{"formula": "ordered Mo0.25W0.75S3", "sg": "P4", "xc": "r2SCAN+rVV10", "remark": "doubtful: it includes the strain energy of another functional's geometry", "alloy formation enthalpy from the P4/ncc parent compounds WS3 and MoS3 [meV/atom]": -0.113}